| compound | case | functional | remark | result |
|---|---|---|---|---|
| reaction Al(CH3)3F* → Al(CH3)3* + F* on Al-terminated RuAl(100) precovered with 16.7 F per nm² | slab area 1.07 × 10⁻¹⁴ cm² per cell | harmonic transition-state theory on rev-vdW-DF2 | this method missed its lab check on clean surfaces' barriers; the surface itself rearranges; an adsorbed state may be short-lived; the barrier may be far too high, as the path may not begin at the reactant's lowest pose; the saddle has no imaginary mode on a rigid slab; the layer rearranges into a higher form than its reference, and a lower one may exist; the search may have missed a lower arrangement of the layer | log10 k_f(200 °C) in s⁻¹ 4.8; log10 k_f(300 °C) in s⁻¹ 6.1; log10 k_f(400 °C) in s⁻¹ 7.0; log10 of the backward rate constant in site⁻¹ s⁻¹ at 300 °C and unit coverages 7.1 |
| a-MgSiO3 | reaction Mg-O + H2O → Mg-OH + H-O of one molecule with one Mg-O bond, at one 1.97 Å bond picked for a low transition state and for a low product, with the attacked Mg bonded to 4 O, and the leaving O to 1 Si and 2 Mg at angles of 91° and 141° to the bond, at the transition state | r²SCAN+rVV10 | a learned potential made the glass; other bonds change too; the attacked bond doesn't fully break; a higher saddle may lie on the way | partial charge of the attacked magnesium from Bader analysis 1.69 e; leaving O Bader charge -1.54 e; q_Bader(O of the molecule) -1.42 e; Bader charge of the transferred hydrogen 0.64 e |
| gas-phase reaction Si(NMe2)3(OMe) → SiH(NMe2)3 + HCHO | - | transition-state theory on PBE0-D3(BJ) | not checked against measurements | log10 k∞ (s⁻¹) at 200 °C -21.0; log10 k∞ (s⁻¹) at 300 °C -15.1; log10 k∞ (s⁻¹) at 400 °C -10.9 |
| amorphous mixed oxide of indium, gallium and zinc in the atomic proportions 1:1:2 | Zn atom (bonded to 4 O; 2.10 Å from the defect) at an O vacancy (charge +2; the missing O was bonded to 1 Ga and 2 Zn; nearest metals Zn at 1.9 Å, Zn at 2.1 Å, Ga at 2.6 Å, Ga at 3.1 Å and Zn at 3.2 Å) | HSE06 on r²SCAN geometries | such values missed their lab check; a learned potential made the glass | QCC C_Q for Zn-67 -22.2 MHz |
| bare Ru(0001) | TiCl4 adsorbed, 1.01 nm² cell | rev-vdW-DF2//r²SCAN+rVV10 | this method missed its lab check on desorption | molecular adsorption energy, E(surface + molecule) − E(surface) − E(molecule) -2.96 eV |
| monoclinic zirconium oxide | C(i) diffusion, path: the lowest for long-range travel along one line, charge +4 | PBEsol | a rival form or path lies close; not checked against measurements | lowest principal value of the elastic dipole difference, saddle point minus orientation-averaged ground state (positive = expansive) -19.9 eV; second-largest eigenvalue of the migration dipole tensor P_sad − ⟨P_gs⟩, ground state averaged over its orientations, positive sign for dilation -8.8 eV; maximum eigenvalue of the elastic dipole difference P_saddle − ⟨P_gs⟩, with ⟨ ⟩ the average over orientations (positive = expansive) 10.7 eV |
| TiN(111), with a full layer of O in the places of the next N, and H on one O in three | N atom (in C5H9N2, which has no bond to the surface; bonded to 3 C; one of 2 alike) of reacted 1,3-dimethylimidazol-2-ylidene (turned into C5H9N2 (with H from the slab, with no bond to the surface)), coverage 1.08 per nm² | RPBE ΔSCF on r²SCAN+rVV10 geometries | its lab check passed, but had no case like this; an idealized termination; other products may be lower; the hole is probably overscreened in this small cell; a charge-transfer final state, so the main line may lie higher | N 1s BE (vs. E_F, one-point calibration to experiment) 401.81 eV; N 1s binding energy shift relative to the substrate peak 4.59 eV |
| aqueous reaction H2O2 + H16O2Si10 (SMILES O[Si]1(O)[SiH]2[SiH2][SiH]3[SiH2][SiH]([SiH2]2)[SiH2][SiH]1[SiH2]3) → H2O + H16O3Si10 (SMILES O[Si]1(O)O[SiH]2[SiH2][SiH]3[SiH2][SiH]([SiH2]2)[SiH2][SiH]1[SiH2]3) | non-ionized species at 1 mol·L⁻¹ in pure water, solvent not modeled explicitly | ωB97M-V/C-PCM//B3LYP-D4 | checked against only a few measurements | Gibbs free energy of reaction at 25 °C -516.9 kJ/mol |